DFT results

* WOBrCl (C2/m, No. 12): r²SCAN+rVV10 minimum principal-axis plasma energy ħω_p,min 0.48 eV, solar absorptance of a flat surface 61 %, −ε1/ε2 at 633 nm 0.00, R at 633 nm 39 %
* RbWO2F2 (P4/mmm, No. 123): r²SCAN+rVV10 minimum principal-axis plasma energy ħω_p,min 0.14 eV, solar absorptance of a flat surface 53 %, −ε1/ε2 at 633 nm 0.50, R at 633 nm 58 %
* NbSbSeS (P3m1, No. 156), wavelength: 633, thickness: 10: r2SCAN minimum principal-axis plasma energy ħω_p,min 0.97 eV, R at 633 nm 53 %, −ε1/ε2 at 633 nm 0.10, color coordinate L* 74, color coordinate a* 4, CIE b* 2
* Lu2IrPd (Fm-3m, No. 225), wavelength: 633, thickness: 10: PBEsol minimum principal-axis plasma energy ħω_p,min 5.82 eV, intermediate-to-maximum principal plasma frequency ratio 1, R at 633 nm 59 %, −ε1/ε2 at 633 nm 0.48, color coordinate L* 77, color coordinate a* 0.00
* BaIr (P6_3/mmc, No. 194), wavelength: 633, thickness: 10: r²SCAN+rVV10 minimum principal-axis plasma energy ħω_p,min 2.06 eV, R at 633 nm 48 %, −ε1/ε2 at 633 nm 0.28, color coordinate L* 73, color coordinate a* 6, CIE b* -3
* KCd2 (Fd-3m), wavelength: 800, thickness: 10: PBEsol minimum principal-axis plasma energy ħω_p,min 4.55 eV, intermediate-to-maximum principal plasma frequency ratio 1, R at 800 nm 72 %, −ε1/ε2 at 800 nm 1.00, color coordinate L* 90, color coordinate a* -1
* RbKI3 (Cm): r²SCAN+rVV10 minimum principal-axis plasma energy ħω_p,min 0.01 eV, solar absorptance of a flat surface 65 %, −ε1/ε2 at 633 nm 0.00, R at 633 nm 37 %
* HgPd2Se3 (P-3m1): r2SCAN minimum principal-axis plasma energy ħω_p,min 1.48 eV, luminous transmittance in daylight (200 nm film) 0.0 %
* CaAlGe (P-6m2): r2SCAN minimum principal-axis plasma energy ħω_p,min 3.70 eV, solar absorptance of a flat surface 55 %, −ε1/ε2 at 633 nm 0.00, R at 633 nm 32 %, luminous transmittance in daylight (10 nm film) 42 %, reflectance difference between polarizations at 633 nm 12 points
* Mg2Ga2N (P-3m1, No. 164), wavelength: 376, thickness: 10: r²SCAN+rVV10 minimum principal-axis plasma energy ħω_p,min 3.07 eV, R at 376 nm 64 %, −ε1/ε2 at 376 nm 0.04, color coordinate L* 86, color coordinate a* -2, CIE b* 0.00
* ZrPtP (Pnma), wavelength: 633, thickness: 10: PBEsol minimum principal-axis plasma energy ħω_p,min 2.59 eV, R at 633 nm 50 %, −ε1/ε2 at 633 nm 0.00, color coordinate L* 76, color coordinate a* -1, CIE b* 1
* LiLuRh2 (Fm-3m, No. 225), wavelength: 633, thickness: 10: PBEsol minimum principal-axis plasma energy ħω_p,min 4.40 eV, R at 633 nm 59 %, −ε1/ε2 at 633 nm 0.54, color coordinate L* 79, color coordinate a* -2, CIE b* 0.00
* CaTaN2 (R-3m, No. 166): r2SCAN minimum principal-axis plasma energy ħω_p,min 3.94 eV, solar absorptance of a flat surface 50 %, luminous transmittance in daylight (200 nm film) 1 %, intermediate-to-maximum principal plasma frequency ratio 1
* Sr7Ti9P4O16 (P4/mmm, No. 123), wavelength: 555, thickness: 200: r2SCAN minimum principal-axis plasma energy ħω_p,min 0.38 eV, intermediate-to-maximum principal plasma frequency ratio 1, R at 555 nm 18 %, −ε1/ε2 at 555 nm 0.00, color coordinate L* 50, color coordinate a* -3
* SrGaSn (P6_3/mmc, No. 194), wavelength: 633, thickness: 10: r²SCAN+rVV10 minimum principal-axis plasma energy ħω_p,min 1.61 eV, R at 633 nm 54 %, −ε1/ε2 at 633 nm 0.00, color coordinate L* 79, color coordinate a* -1, CIE b* 0.00
* ScMgCu4 (F-43m, No. 216), wavelength: 633, thickness: 10: PBE minimum principal-axis plasma energy ħω_p,min 4.57 eV, R at 633 nm 66 %, −ε1/ε2 at 633 nm 0.65, color coordinate L* 81, color coordinate a* 6, CIE b* -2
* RbBa3Bi4O12 (R32): r2SCAN minimum principal-axis plasma energy ħω_p,min 2.94 eV, solar absorptance of a flat surface 54 %, −ε1/ε2 at 633 nm 0.00, R at 633 nm 2 %, luminous transmittance in daylight (10 nm film) 89 %, reflectance difference between polarizations at 633 nm 0 points
* NaTe3 (Cmcm): r²SCAN+rVV10 minimum principal-axis plasma energy ħω_p,min 0.70 eV, solar absorptance of a flat surface 31 %, −ε1/ε2 at 633 nm 10.19, R at 633 nm 68 %
* half-Heusler MgPtSb (F-43m, No. 216): r2SCAN minimum principal-axis plasma energy ħω_p,min 6.26 eV, solar absorptance of a flat surface 40 %, −ε1/ε2 at 633 nm 1.02, R at 633 nm 54 %, luminous transmittance in daylight (10 nm film) 73 %
* ScZrN2 (R-3m): r2SCAN minimum principal-axis plasma energy ħω_p,min 6.32 eV, solar absorptance of a flat surface 30 %, −ε1/ε2 at 633 nm 4.09, R at 633 nm 83 %, luminous transmittance in daylight (10 nm film) 90 %, reflectance difference between polarizations at 633 nm 13 points
* NaLi3N (P3m1, No. 156): r²SCAN+rVV10 minimum principal-axis plasma energy ħω_p,min 0.09 eV, solar absorptance of a flat surface 55 %, −ε1/ε2 at 1550 nm 2.93, R at 1550 nm 75 %, reflectance difference between polarizations at 1550 nm 55 points
* Tl4NbMoS4 (Pm), wavelength: 633, thickness: 10: r2SCAN minimum principal-axis plasma energy ħω_p,min 1.59 eV, R at 633 nm 45 %, −ε1/ε2 at 633 nm 0.15, color coordinate L* 72, color coordinate a* 2, CIE b* -1
* ZrTi2Hg (P4_2/mmc, No. 131), wavelength: 633, thickness: 10: PBEsol minimum principal-axis plasma energy ħω_p,min 3.01 eV, intermediate-to-maximum principal plasma frequency ratio 0.89, R at 633 nm 62 %, −ε1/ε2 at 633 nm 0.35, color coordinate L* 83, color coordinate a* 0.00
* MgPdPt3In3 (R-3m, No. 166), wavelength: 633, thickness: 10: PBEsol minimum principal-axis plasma energy ħω_p,min 6.69 eV, intermediate-to-maximum principal plasma frequency ratio 0.95, R at 633 nm 47 %, −ε1/ε2 at 633 nm 0.26, color coordinate L* 76, color coordinate a* -4